Pt(100) [Fm3̄m] grown on TiPtGe(100) [F4̄3m] | r2SCAN+rVV10 (remark: this method failed a lab check: work of separation) | W_sep 4.21 J m-2
Sb₂Te₃(0001) [R3̄m] grown on MoTe₂(0001) [P6₃/mmc] | r2SCAN+rVV10 | W_sep 0.285 J m-2 | shortest nearest-neighbor distance across the interface 3.77 angstrom | interface dipole 0.00910 eV
F-43m CdSe(110) on I-42d CuGaSe2(101) | r2SCAN+rVV10 | W_sep 0.597 J m-2 | shortest nearest-neighbor distance across the interface 2.41 angstrom | interface dipole -0.0922 eV
Fm-3m CaS(100) on Fm-3m Na2O(111) | r2SCAN+rVV10 | W_sep 0.366 J m-2 | shortest nearest-neighbor distance across the interface 2.30 angstrom | interface dipole 1.90 eV
Fd-3m YRh2(111) on P-3m1 La2O3(0001) | r2SCAN+rVV10 (remark: this method failed a lab check: work of separation) | W_sep 1.61 J m-2
Ir₃Ge₇(110) [Im3̄m] grown on Te(101̄0) [P3₁21] | r2SCAN+rVV10 (remark: this method failed a lab check: work of separation) | W_sep 1.27 J m-2
I4/mmm Sr2ZnN2(001) on F-43m InP(100) | r2SCAN+rVV10 | W_sep 1.05 J m-2 | shortest nearest-neighbor distance across the interface 2.17 angstrom | interface dipole -2.83 eV
F-43m CuCl(110) on P63/mmc BN(0001) | r2SCAN+rVV10 | W_sep 0.150 J m-2 | shortest nearest-neighbor distance across the interface 2.18 angstrom | interface dipole 0.749 eV
Ta₂Se(001) [P4/nmm] grown on Mo₅Si₃(100) [I4/mcm] | r2SCAN+rVV10 | W_sep 1.63 J m-2 | shortest nearest-neighbor distance across the interface 2.53 angstrom | ΔΦ (Ta₂Se relative to Mo₅Si₃) -0.491 eV
GaAs(100) [F4̄3m] grown on Pb₂ZrTiO₆(110) [I4mm] [perovskite (100)] | r2SCAN+rVV10 | W_sep 1.22 J m-2 | shortest nearest-neighbor distance across the interface 1.88 angstrom | interface dipole 1.07 eV
HgCdTe₂(100) [P4̄m2] [zincblende (110)] grown on BaS₃(001) [P4̄2₁m] | r2SCAN+rVV10 | W_sep 0.388 J m-2 | shortest nearest-neighbor distance across the interface 2.67 angstrom | interface dipole 0.113 eV
MnGa(001) [P4/mmm] grown on TiC(100) [Fm3̄m] | r2SCAN+rVV10 | W_sep 2.96 J m-2 | shortest nearest-neighbor distance across the interface 2.04 angstrom | ΔΦ (MnGa relative to TiC) -0.428 eV
TmOI(001) [P4/nmm] grown on SrTa₂O₆(001) [Pnma] | r2SCAN+rVV10 | W_sep 0.318 J m-2 | shortest nearest-neighbor distance across the interface 3.07 angstrom | interface dipole -0.190 eV
AlP(110) [F4̄3m] grown on NaMgF₃(010) [Pnma], lattice match 2 | r2SCAN+rVV10 | W_sep 0.679 J m-2 | shortest nearest-neighbor distance across the interface 1.74 angstrom | interface dipole 1.77 eV
PbS(110) [Fm3̄m] grown on InVO₄(001) [Cmcm] | r2SCAN+rVV10 | W_sep 1.03 J m-2 | shortest nearest-neighbor distance across the interface 2.32 angstrom | interface dipole -0.0427 eV
R-3m CdCN2(01-12) on R-3m GeSb2Te4(0001) | r2SCAN+rVV10 | W_sep 0.408 J m-2 | shortest nearest-neighbor distance across the interface 3.11 angstrom | interface dipole 0.196 eV